The band of the rock of SiH3 bonded to Si (2 modes per cell) at the reacting site after the step Si2H6(g) → Si2H5* + H* (at two bonded surface atoms (bare Ge and bare Ge)) on H/Si(110) (H-capped everywhere but the reacting site) (1.3 nm² cell) was studied in r²SCAN+rVV10 (remark: not checked against measurements; this method's intensities are noisy on Si and Ge, and weak ones by twofold or more; the product may have lower forms), where its infrared intensity (per cell, field normal to the surface) equals 9.3 km/mol.
The band of the Hf-Cl stretch of Cl bonded to Hf (one mode per cell) at the reacting site after the step HfCl4 → HfCl3* + Cl* on bare α-quartz SiO2(0001), closed by siloxane bridges (1.4 nm² cell) was studied in r²SCAN+rVV10 (remark: not checked against measurements; the product may have lower forms), where its infrared intensity (per cell, field normal to the surface) equals 20 km/mol.